Simulation summary

* SrNiN in P4₂/mmc, #131, (1 0 0) facet, NSP calculation: r2SCAN surface energy σ 1.3 J/m²
* Na₂Pd₃Ge in R3̄m, #166, (011̄2) facet: r2SCAN+rVV10 surface energy σ 1.2 J/m²
* CsPt₂Ge in R3̄m, #166, (0001) facet, terminated at a different atomic plane: PBE surface energy σ 0.5 J/m²
* Yb₃SiO in Pnma, #62, (1 1 1) facet: r2SCAN+rVV10 surface energy σ 1.3 J/m²
* La₃Si₂ in P4/mbm, #127, (1 0 0) facet: PBE surface energy σ 0.9 J/m²
* TlSe in Fm3̄m, #225, (3 1 1) facet: PBE surface energy σ 0.2 J/m²
* CrB-type LuGa, (0 1 0) facet: PBE surface energy σ 0.9 J/m²
* Ca₂NiCu in Fm3̄m, #225, (1 1 0) facet, NSP calculation: r2SCAN surface energy σ 0.7 J/m²
* CsLa₂H₂S₂ in P3̄m1, #164, (011̄5) facet: r2SCAN surface energy σ 0.4 J/m²
* L21 Cu₂ZrAl, (1 0 0) facet: r2SCAN surface energy σ 2.0 J/m²
* β-MoNi₄, (1 0 1) facet, NSP calculation: r2SCAN+rVV10 surface energy σ 3.3 J/m²
* AcPt3S4 in Pm-3n, (221) surface: r2SCAN+rVV10 surface energy σ 1.0 J/m²
* WOSe₂ in P4/mbm, #127, (1 1 0) facet: r2SCAN+rVV10 surface energy σ 0.7 J/m²
* fluorite-type ScH₂ in Fm3̄m, #225, (1 1 1) facet: r2SCAN+rVV10 surface energy σ 1.1 J/m²
* CaSc₄Ga₅ in Cmcm, #63, (0 1 0) facet: PBE surface energy σ 0.4 J/m²
* KAuTe in P6₃/mmc, #194, (112̄2) facet: r2SCAN+rVV10 surface energy σ 0.4 J/m²
* Cd3Br2 in P-3m1, (0001) surface: r2SCAN+rVV10 (remark: perhaps lowered by a distortion) surface energy σ 0.1 J/m²
* Cs2YbI2Cl2 in I4/mmm, (112) surface: r2SCAN+rVV10 (remark: may be polar) surface energy σ 0.5 J/m²
* LiBaGe₂ in Pnma, #62, (0 0 1) facet: PBE surface energy σ 0.3 J/m²
* RaAuAs in P-6m2, (10-11) surface: r2SCAN+rVV10 surface energy σ 0.8 J/m²
* PbFCl-type ZrOS, (0 0 1) facet: r2SCAN surface energy σ 0.5 J/m²
* La₃CuGeSe₇ in P6₃, #173, (202̄1) facet: r2SCAN surface energy σ 0.7 J/m²
* IrSn2 in Fm-3m, (111) surface: r2SCAN+rVV10 surface energy σ 1.0 J/m²
* BaAgGe in P63/mmc, (10-12) surface: PBE surface energy σ 0.5 J/m²